Simulation summary

crystal; space group; case; method; remark; result; measured
monoclinic Ga2Al3BN6; Cm, monoclinic; -; r2SCAN; -; calculated smallest valence-to-conduction band gap at the same k-point 3.575 eV; -
monoclinic ordered Ga0.5Al1.5O3; Cm, monoclinic; -; r2SCAN; -; mh* (harmonic average over directions) 3.944 m_0; -
rhombohedral TiCuAl2; R3m, rhombohedral; -; PBEsol; -; "D(E) averaged from about 0.2 eV below to about 0.2 eV above EF 0.580 states/eV per atom; direction-averaged Drude plasma frequency 4.043 eV; basal-plane Drude plasma energy ħω_p 4.646 eV; bare c-axis plasma frequency ωp,c 2.423 eV; (ρλ)_avg over directions 15.54 10⁻¹⁶ Ω m²; resistivity–mean free path product in the basal plane 12.46 10⁻¹⁶ Ω m²"; -
2H-WSe2; -; (0001)-plane biaxial strain: +2%; r2SCAN0; -; calculated bandgap energy 2.08 eV; WSe2 (P63/mmc): band gap = 1.2 eV (n-type)
RuCoNi; I4mm; -; PBEsol; -; "D(E) averaged from about 0.2 eV below to about 0.2 eV above EF 1.436 states/eV per atom; mean Fermi speed 2.953 10⁵ m/s; spin polarization near the Fermi level -4.01 %; highest spin moment of any atom 0.858 μ_B; direction-averaged Drude plasma frequency 6.079 eV; basal-plane Drude plasma energy ħω_p 6.506 eV"; -
Si2GeSn; P-6m2; +2.4% biaxial strain in the (0001) plane; LDA; -; volume per atom 24.3 A^3/atom; -
trigonal FeNi5; P-3m1, trigonal; at 6 GPa; PBEsol; -; net magnetic moment μ 0.96 μB/atom; -
hexagonal Sc2SeTe2; P-6m2, hexagonal; (0001)-plane biaxial strain: +1%; PBE; -; "unit-cell edge length a 4.407 Å; lattice constant c 9.346 Å; ρ 4.480 g/cm3; average distance from each atom to its closest neighbor 2.818 Å; shortest Sc–neighbor distance in the first coordination shell 2.544 Å; d_max from Sc to its first coordination shell 3.061 Å"; -
cubic ordered CdSe0.75S0.25; Pm-3m, cubic; (001) plane strained biaxially by +2%, remaining dimensions unchanged; PBEsol; -; "strain energy 8.241 meV/atom; average in-plane normal stress (+ tensile, − compressive) 3.087 GPa"; -
RhCo3; Pm-3m; -; PBE; -; "elastic stiffness c12 163.8 GPa; elastic stiffness c44 137.6 GPa; highest spin moment of any atom 1.758 μ_B; VRH Poisson's ratio 0.296; polycrystalline P-wave velocity 5.757 km s⁻¹; speed of sound (shear waves, polycrystal) 3.096 km s⁻¹"; -
trigonal MnZnTe2; P-3m1, trigonal; -; PET-OMat-S (machine-learned potential); not the ground state; frequency of the lowest Γ-point optical mode (negative values denote imaginary frequencies) 60.38 cm⁻¹; -
VMo4; Fmmm; -4.5% uniaxial strain along [100], other dimensions held; PBE; -; "average distance from each atom to its closest neighbor 2.624 Å; shortest Mo–neighbor distance in the first coordination shell 2.588 Å; d_max from Mo to its first coordination shell 3.160 Å"; -